| compound | space group | functional | ΔH$_{f}$ [eV/atom] |
|---|---|---|---|
| Sn$_{4}$SSe$_{2}$Te | C2/m | r2SCAN+SOC | -0.34 |
| BAl$_{3}$N$_{3}$P | Amm2 | hybrid DFT (HSE06) | -0.97 |